Calculations on V$_{6}$MnIn [Pm-3, no. 200] with MS-PBEl yield a DOS near E$_{F}$ (about ±0.4 eV) of 0.966 states/eV per atom.
With PET-MAD-S 1.6+D3(BJ) (machine-learned potential), we obtain for a 2D sheet of TaTe$_{3}$ [P2$_{1}$/m, no. 11] (number of layers: 2) a cleavage energy E$_{cl}$ of 0.42 J m⁻².